DFT-HSE06 run on HfO2/SiO2 on Si(110), O atom (bonded to 3 Hf at 2.05 to 2.19 Å; 2.6 Å from the defect's centre; 1.0 Å into the amorphous HfO2 from the SiO2/HfO2 interface nearest the channel's upper face) at an O vacancy (charge +2; 1.5 Å into the amorphous HfO2 from the SiO2/HfO2 interface nearest the channel's upper face) in a stack (remark: one small model of the interface) finished: ground-state O partial charge from intrinsic atomic orbitals = -0.78 e
DFT (LDA) run on antiparallel bilayer of CdI2-type ZnI2 sliding from AbC AcB to AbC BaC stacking, sites lettered from the bottom, anions in capitals (remark: not checked against measurements) finished: shear DW energy (FK model) = 0.480 eV/nm, formation energy of a tensile domain wall within the FK model = 0.841 eV/nm, domain wall width w_tensile (FK model) = 5.44 nm
DFT-HSE06 run on monoclinic ZrO2 [#14], (Hf_Zr + N_O) complex, charge +2, spin 1/2, on the O site with 3 Zr at a mean 2.09 Å, about C1 symmetry finished: summed spin population Σρ(Hf) = 0.00 electrons, summed spin population Σρ(N) = 0.78 electrons, summed spin population Σρ(O) = 0.22 electrons, summed spin population Σρ(Zr) = 0.01 electrons
DFT-HSE06 run on rutile TiO2 [#136], point defect Os_Ti, charge +1, spin 3/2, about D2h symmetry, nucleus: O with 3 Ti at 1.95 to 1.96 Å, 4.08 Å from the atom with the most spin, mean of 8 alike finished: smallest-magnitude principal value of the ¹⁷O hyperfine tensor = 0.04 MHz, principal component of A(¹⁷O) with the second-largest magnitude = 0.07 MHz, ¹⁷O A-tensor eigenvalue of largest magnitude = -0.65 MHz, core spin-polarisation contribution to A_iso(¹⁷O) = 0.09 MHz
r2SCAN+rVV10 run on otherwise H-covered Ge(001)-2×1, reaction SiH2Cl2(g) → SiH2Cl* + Cl* (dissociative adsorption; SiH2Cl goes to the Ge atom and Cl to the B atom) at the two atoms of one dimer (bare Ge and bare B), 2.56 nm² cell (remark: not checked against measurements) finished: binding energy before reaction (negative if bound) = -0.38 eV
HSE06-D3(BJ)//r2SCAN+rVV10 run on α-AlF3(01-12) at its fivefold site, reaction Al* + DME(g) → Al(DME)* (DME = 1,2-dimethoxyethane) at a top Al atom (originally bonded to 5 F), 1.92 nm² cell (remark: not checked against measurements) finished: reaction energy of ligand uptake = -2.38 eV
DFT-HSE06 run on β-Si3N4, (Mg_Si + Ti_Si) complex, net spin 0 μB at charge 0 and 1 μB at charge -1, in a metastable form at charge -1 (remark: such values missed their lab check) finished: structural relaxation energy of the q = -1 state from the atomic positions of the q = 0 state = 3.10 eV
DFT-PBEsol run on La on Zr's site in a stack of amorphous ZrO2 between TiN(001) electrodes with 5.2 more O per nm², 2.7 Å from the electrode's outer plane at interface 1, at a site bonded to 1 N + 6 O, 8.6×10¹³ per cm² (remark: one site in one model) finished: Bader charge transfer from defect to electrode, in electrons gained by the electrode = -0.33, Bader charge of the La atom = 2.05 e